Sr3AlO4F in I4/mcm, Cd substituting for Al, 1 in 4 by PET-OMat-S (machine-learned potential) => substitution energy 6.91 eV